DFT-r2SCAN run on Y2HfTiO7 [Cm, No. 8], 10 GPa (remark: doubtful) finished: harmonic mean of the directional hole effective masses = 3.719 m_e
GLLB-SC run on Al3B4N7 [Cm, No. 8], 2 GPa finished: harmonic mean of the directional hole effective masses = 1.529 m_e
DFT (LDA) run on TlGa2P3 [I-4m2, No. 119] finished: harmonic mean of the directional hole effective masses = 0.098 m_e, G_Hill = 43.51 GPa, modulus of elasticity (Hill average) = 110.1 GPa, c11 = 144.9 GPa, c12 = 30.66 GPa
DFT-PBEsol run on ordered Ba0.5Sr0.5Nb2O6 [P2/m, No. 10] finished: harmonic mean of the directional hole effective masses = 1.184 m_e
GLLB-SC run on wurtzite BN, -2.4% [1-100] uniaxial strain finished: harmonic mean of the directional hole effective masses = 0.690 m_e
vdW-DF run on Ga4Se3S [P3m1], +5.4% shear strain between [11-20] and [0001] finished: harmonic mean of the directional hole effective masses = 0.265 m_e
GFN1-xTB (tight binding) run on ordered W0.5Mo0.5S0.5Se1.5 [P3m1, No. 156], +3% biaxial (0001) strain at constant perpendicular cell length (remark: doubtful: the gap is so narrow that the bands may be inverted) finished: harmonic mean of the directional hole effective masses = 0.773 m_e
DFT-PBE run on ordered KNaSi0.25Ge0.75As2 [C2, No. 5], biaxial ε_∥ = -3.6%, (001) plane (remark: doubtful) finished: harmonic mean of the directional hole effective masses = 1.150 m_e
DFT-r2SCAN run on Pb2SnTiO6 [Fm-3m, No. 225] finished: harmonic mean of the directional hole effective masses = 0.556 m_e
DFT-PBE run on cubic antiperovskite Ca3NP finished: harmonic mean of the directional hole effective masses = 0.229 m_e
DFT-r2SCAN run on AgHgAsS3 [Cc] finished: harmonic mean of the directional hole effective masses = 0.995 m_e
optB88-vdW run on ordered W0.25Mo0.75S2 [P-6m2, No. 187], biaxial ε_∥ = -1%, (0001) plane finished: harmonic mean of the directional hole effective masses = 0.775 m_e
DFT-PBEsol run on Zr3Sn3N8 [R-3m, No. 166] (remark: doubtful) finished: harmonic mean of the directional hole effective masses = 0.665 m_e
DFT-r2SCAN run on Li5AgO2S [P4/mmm, No. 123], +1.5% [100] uniaxial strain finished: harmonic mean of the directional hole effective masses = 1.148 m_e
DFT-PBEsol run on ordered CdS0.4Se0.4Te0.2 [Imm2, No. 44] (remark: doubtful: the gap is so narrow that the bands may be inverted) finished: harmonic mean of the directional hole effective masses = 0.139 m_e
LAK run on La2O3 [Pbcn, No. 60] (remark: doubtful) finished: harmonic mean of the directional hole effective masses = 1.830 m_e